formula & space group & system & theory & remark & calculated band gap E$_g$ [eV] & experiment \\
\hline
Li$_2$LaBiTe$_4$ & P2/m & - & HSE06 & - & 1.60 & - \\
GeSeTe & C2/m & - & HSE06 & - & 0.00 & - \\
HgZn3Se2Te2 & P3m1 & +3% uniaxial strain along [11-20] & r2SCAN+rVV10 & doubtful: the gap is so narrow that the bands may be crossed or inverted & 0.04 & - \\
BeC$_2$ & P4$_2$/mnm & - & evGW@r2SCAN & - & 3.50 & - \\
TaTiSi & I4/mmm & - & vdW-DF2 & - & 0.00 & - \\
LiAgTe & Cmme & - & HSE06 & - & 2.64 & - \\
KSnH & Ama2 & ε$_{biax}$ = -3% in the (001) plane, all other strains zero & PBEsol & - & 0.26 & - \\
SiC & Cmmm & at p = 2 GPa & rev-vdW-DF2 & - & 0.00 & SiC (hexagonal, P63mc) at ambient pressure: band gap 3.26 eV \\
Co2FeSn3 & Cmmm & - & HSE12s & not the ground state & 0.00 & - \\
Sr$_2$TaNbF$_{14}$ & Pm & - & TASK & - & 6.10 & - \\
Hf3C2P & P-3m1 & - & HSE12s+SOC & - & 0.00 & - \\
VO$_2$(R) & - & ε$_{biax}$ = +1.5% in the (110) plane, all other strains zero & v2-sregTM & - & 0.00 & unstrained VO2 (monoclinic, P21/c): band gap 0.7 eV (low-temperature semiconducting phase) \\
Ba2GeTe5 & Cm & - & PBEsol & - & 0.00 & - \\
PtZnGe$_4$N$_4$ & P4$_2$/mcm & - & HSE06 & - & 2.52 & - \\
SrPtO3 & Imma & +2% biaxial strain in the (100) plane & HISS & - & 2.19 & - \\
Cd$_3$In$_3$Bi$_3$SeS$_2$ & Cm & - & HSE06 & - & 0.00 & - \\